formula; space group; method; theoretical electronic gap between occupied and empty levels [eV]
InGa4AlSb6; R3; PBE+D3; 0.000